Crystal, Case, Functional, Result
"AlN in the flat-layer P6_3/mmc-type hexagonal structure (planarity imposed), 33.3% of cation sites occupied by Dy", "stress-free, one quasi-random Al32Dy16N48 cell", r2SCAN+rVV10, volume per cation site 24.56 Å^3; lattice constant ratio (c/a) 1.302
"Ti:HfO2 in the non-polar Pbcn phase, 6.25% Ti on cation sites", "clamped to the polar phase's (001) plane at -3% biaxial strain, in its own lowest orientation, one quasi-random Hf30Ti2O64 cell", r2SCAN+rVV10, "volume per cation site 35.43 Å^3; (σ_xx + σ_yy)/2 with z along the plane normal, tensile positive -5.7 GPa"
wurtzite AlN with Sc on 50% of the cation sites, "(0001) film at -2% biaxial strain, one quasi-random Al24Sc24N48 cell, uniform polarization reversal through the layered hexagonal structure", r2SCAN+rVV10, transition-state cell volume normalized per cation site 21.61 Å^3; saddle-point c/a ratio 1.368; calculated electronic band gap (at the transition state) 1.27 eV
wurtzite GaN doped with 50% Er on the cation sites, "stress-free, one quasi-random Ga24Er24N48 cell", r2SCAN+rVV10, volume per cation site 28.09 Å^3; lattice constant ratio (c/a) 1.484; average internal parameter u 0.4041
wurtzite-structure Al0.67Sc0.33N containing 4.17 at.% zinc and 4.17 at.% hafnium relative to total cations, "stress-free, one quasi-random Al28Sc16Hf2Zn2N48 cell", r2SCAN+rVV10, volume per cation site 23.47 Å^3; lattice constant ratio (c/a) 1.519; average internal parameter u 0.3972
polar orthorhombic HfO2 (space group 29) with a cation-site Ce fraction of 25%, "stress-free, one quasi-random Hf24Ce8O64 cell, uniform polarization reversal with oxygen crossing the cation planes, through Pbcm", r2SCAN+rVV10, transition-state cell volume normalized per cation site 34.42 Å^3; calculated electronic band gap (at the transition state) 2.01 eV
"lutetium- and tantalum-codoped Hf0.5Zr0.5O2, space group Pbcn (No. 60), cation-site fractions 12.5% Lu and 12.5% Ta", "stress-free, one quasi-random Hf12Zr12Lu4Ta4O64 cell", r2SCAN+rVV10, volume per cation site 36.79 Å^3
polar orthorhombic (space group No. 29) HfO2 co-substituted with Y (6.25% of cation sites) and Si (3.12% of cation sites) plus compensating O-site vacancies (1.56% of O sites), "stress-free, one quasi-random Hf29Y2SiO63 cell", r2SCAN+rVV10, volume per cation site 33.43 Å^3; mean polar off-site displacement of the anion sublattice from fluorite 0.254 Å